DFT results

When the magnesium–boron complex (MgSi–BC) in 4H-carborundum (space group P6₃mc) (C_h plus Si_h, net spin 0 μB at charge +3, 1 μB at charge +2, metastable at charge +2) is calculated with HISS (remark: it has rearranged away from the named sites; the same atoms are lower as another defect; one charge is never the lowest (negative U); such barriers missed their lab check, and real ones can be far lower), the nonradiative electron capture barrier in the Marcus approximation, charge state +3 before capture is 1.06 eV, the classical h⁺ capture barrier (CCD curve crossing, q_initial = +2) is 0.51 eV and the nonradiative hole capture barrier in the Marcus approximation, charge state +2 before capture is 0.48 eV.